Calculated properties

According to r2SCAN meta-GGA, InSc$_{3}$Se$_{3}$S$_{3}$ in R3 has a formation energy of -1.7 eV/atom.
According to SevenNet-0 (machine-learned potential), IrAsF6 in R-3 has a formation energy of -1.6 eV/atom.